B4N3As [P3m1], +1.2% biaxial strain in the (0001) plane | BLYP (remark: doubtful) | energy relative to the unstrained cell 3.669 meV/atom
ordered In0.6Al0.4P [I-4m2], biaxial ε_∥ = +2%, (001) plane | rVV10 | energy relative to the unstrained cell 5.604 meV/atom | mean in-plane stress, positive in tension 1.824 GPa
ilmenite-type MgGeO3 [R-3], -1.5% biaxial strain in the (10-10) plane | rigid-ion Morse (force field) | energy relative to the unstrained cell 5.082 meV/atom | mean in-plane stress, positive in tension -5.631 GPa
ordered CdSe0.6Te0.4 [R3m], uniaxially strained by +1.5% along [0001], zero transverse strain | r²SCAN | energy relative to the unstrained cell 1.654 meV/atom | uniaxial stress, positive in tension 1.114 GPa
3C-SiC [F-43m], +0.5% biaxial strain in the (110) plane | GFN1-xTB (tight binding) | energy relative to the unstrained cell 0.808 meV/atom | mean in-plane stress, positive in tension 2.295 GPa
Ge3Se4O2 [P1], -1.2% biaxial strain in the (010) plane | PBEsol | energy relative to the unstrained cell 1.386 meV/atom | mean in-plane stress, positive in tension -0.821 GPa
Rb2CdF2I2 [I4/mmm], biaxial ε_∥ = -1%, (001) plane | SOGGA | energy relative to the unstrained cell 1.395 meV/atom | mean in-plane stress, positive in tension -0.697 GPa
InGa3Te2S2 [P3m1], +3.38% shear strain between [1-100] and [11-20] | rVV10 | energy relative to the unstrained cell 2.081 meV/atom | shear stress 0.730 GPa
Sn2Ge2S3Se [Cm], +2% biaxial strain in the (001) plane | r²SCAN (remark: doubtful: it relaxed to a cell whose proportions differ from the given one's by over 8%) | energy relative to the unstrained cell 2.665 meV/atom | mean in-plane stress, positive in tension 0.837 GPa
AgAuS [P21/m], +2% biaxial strain in the (100) plane, other dimensions held | r²SCAN+rVV10 | energy relative to the unstrained cell 6.129 meV/atom | mean in-plane stress, positive in tension 2.188 GPa
ordered In0.5Al0.5P0.75As0.25 [R3m], (0001) plane strained biaxially by +3%, remaining dimensions unchanged | PET-OMAD-S (machine-learned potential) | energy relative to the unstrained cell 20.51 meV/atom | mean in-plane stress, positive in tension 4.389 GPa
rhombohedral barium titanate, biaxial ε_∥ = +2.4%, (0001) plane | PET-OMAD-S (machine-learned potential) | energy relative to the unstrained cell 13.01 meV/atom | mean in-plane stress, positive in tension 6.430 GPa
Rb2ZrCl2Br4 [C2/m], uniaxially strained by +2% along [010], zero transverse strain | r²SCAN | energy relative to the unstrained cell 1.085 meV/atom | uniaxial stress, positive in tension 0.498 GPa
Cu3Au-type Mn3Ge, uniaxially strained by +2.4% along [001], zero transverse strain | LAK (remark: doubtful) | energy relative to the unstrained cell 1.860 meV/atom | uniaxial stress, positive in tension 1.877 GPa
intermetallic Au2AgIn2Sn [P-4m2], biaxial ε_∥ = -2.25%, (001) plane | PET-OMAD-S (machine-learned potential) | energy relative to the unstrained cell 3.164 meV/atom | mean in-plane stress, positive in tension -0.960 GPa
Cs5H3F2 [C2/m], biaxial ε_∥ = +2.4%, (001) plane | PBEsol | energy relative to the unstrained cell 2.935 meV/atom | mean in-plane stress, positive in tension 0.664 GPa
ordered Si0.75Ge0.25TeI [P1], (010) plane strained biaxially by -2.25%, remaining dimensions unchanged | r²SCAN+D3(BJ) | energy relative to the unstrained cell 4.024 meV/atom | mean in-plane stress, positive in tension -0.873 GPa
InVO4 [Cmcm], -0.75% biaxial strain in the (100) plane | LDA | energy relative to the unstrained cell 0.545 meV/atom | mean in-plane stress, positive in tension -0.875 GPa
B4 zinc oxide, (10-10) plane strained biaxially by -2.25%, remaining dimensions unchanged | r²SCAN | energy relative to the unstrained cell 12.75 meV/atom | mean in-plane stress, positive in tension -8.016 GPa
Sn3Pb3S2Se4 [C2], biaxial ε_∥ = -0.5%, (010) plane | PBEsol | energy relative to the unstrained cell 0.434 meV/atom | mean in-plane stress, positive in tension -0.531 GPa
copper aluminum diselenide [P4_2/m], biaxial ε_∥ = +1.5%, (001) plane | PBEsol | energy relative to the unstrained cell 0.981 meV/atom | mean in-plane stress, positive in tension 0.395 GPa
fluorite-type lanthanum dihydride [Fm-3m], biaxial ε_∥ = +1%, (110) plane | PET-OMat-S (machine-learned potential) | energy relative to the unstrained cell 1.229 meV/atom | mean in-plane stress, positive in tension 1.264 GPa
ilmenite-type zinc metasilicate [R-3], uniaxially strained by -2.25% along [1-100], zero transverse strain | MS1 | energy relative to the unstrained cell 6.719 meV/atom | uniaxial stress, positive in tension -10.30 GPa
Ba3As2P4N8O6 [P-1], uniaxially strained by +2.4% along [001] | TM | energy relative to the unstrained cell 3.637 meV/atom | uniaxial stress, positive in tension 3.762 GPa